Au2Ag5PdIn2 in Pm
functional: GGA-PBEsol
average distance d_avg from Ag to the 12 nearest atoms: 2.918 angstrom
average distance d_avg from Pd to the 12 nearest atoms: 2.893 angstrom